Calculated properties

At the HSE06 level, ilmenite CdSnO3 (R-3) shows an E$_{form}$ of -1.46 eV per atom. At the r2SCAN+rVV10 level, Cs$_{2}$LiYH$_{6}$ (Fm-3m) shows an E$_{form}$ of -0.39 eV per atom. According to r2SCAN+rVV10, Sr$_{2}$NI (P-3m1) has an E$_{form}$ of -1.31 eV per atom. According to r2SCAN+rVV10, NaSnSb (P6$_{3}$mc) has an E$_{form}$ of -0.31 eV per atom. At the r2SCAN level, CaLaB$_{2}$N$_{2}$ (Amm2) shows an E$_{form}$ of -1.09 eV per atom. According to r2SCAN+rVV10, CuAlTe2 (I-42d) has an E$_{form}$ of -0.40 eV per atom. At the r2SCAN level, CaNi2Ge2 (I4/mmm) shows an E$_{form}$ of -0.56 eV per atom. At the r2SCAN+rVV10 level, ZrSF (Pmmn) shows an E$_{form}$ of -2.65 eV per atom. At the r2SCAN+rVV10 level, RbTaWO$_{6}$ (Imma) shows an E$_{form}$ of -2.72 eV per atom. According to r2SCAN+rVV10, SrIrN (P4/mmm) has an E$_{form}$ of -0.74 eV per atom. According to r2SCAN+rVV10, Li$_{2}$In$_{2}$SiSe$_{4}$ (Ibam) has an E$_{form}$ of -0.76 eV per atom. According to PBEsol, PbThSe (P4/nmm) has an E$_{form}$ of -1.09 eV per atom.